First-principles data

Compound, System, Functional, Remark, "Electrostatic potential jump across the slab, top minus bottom vacuum [V]"
1L InS (GaSe type) on polar 1L Ga2Se3 (α-In2Se3 type), "1×1/1×1, polar layer adapted to the lattice by strain, P toward GaSe-type InS, stacked on the fourfold-metal face", HSE06-D3(BJ) on r²SCAN+rVV10 geometries, not checked against measurements, 1.240